According to HSE03, a (010) slab of LaAuS2 [C2/m, monoclinic] (t_film = 6.9 Å) (remark: doubtful: it includes the strain energy of another functional's geometry) has a surface energy σ of 0.52 J/m2.
According to PET-MAD-S 1.6 (machine-learned potential), a (001) slab of SnN2 [Pa-3, cubic] (t_film = 7.6 Å) has a surface energy σ of 1.40 J/m2.
At the PET-OMAD-S (machine-learned potential) level, a (10-11) slab of Ta3C2 [R-3c, rhombohedral] (t_film = 4.5 Å) shows a surface energy σ of 3.39 J/m2.
At the HSE level, a (110) slab of B19 WIr [Pmma, orthorhombic] (t_film = 10.5 Å) (remark: doubtful: it includes the strain energy of another functional's geometry) shows a surface energy σ of 3.65 J/m2.
At the LDA level, a (100) slab of Mo2Sb3 [C2/m, monoclinic] (t_film = 11.8 Å) (remark: doubtful: it includes the strain energy of another functional's geometry) shows a surface energy σ of 0.87 J/m2.
According to GGA-PBEsol, a (001) slab of BaTeO4 [P2_1/c, monoclinic] (t_film = 13.5 Å) has a surface energy σ of 0.47 J/m2.
According to GGA-PBEsol, a (11-20) slab of NiPtO3 [R-3, rhombohedral] (t_film = 5.1 Å) (remark: not the ground state; doubtful) has a surface energy σ of 1.15 J/m2.
At the r2SCAN+rVV10 level, a (100) slab of Ba2CdBi2 [Cmc2_1, orthorhombic] (t_film = 5.0 Å) shows a surface energy σ of 0.66 J/m2.